Calculations on Ac2CdO4 (space group I4/mmm) with r2SCAN yield a ΔHf of -2.88 eV per atom.

Calculations on ThSe₂ (space group Amm2, No. 38) with r2SCAN yield a clamped-ion dielectric permittivity ε(∞) of 9.96, a wavenumber of the softest optical phonon of 31 cm⁻¹, a highest phonon frequency at Γ with the non-analytical term correction of 225 cm⁻¹, a summed width of the hyperbolic frequency windows of 133 cm⁻¹ and an ω_min of the polar optical modes of 31 cm⁻¹.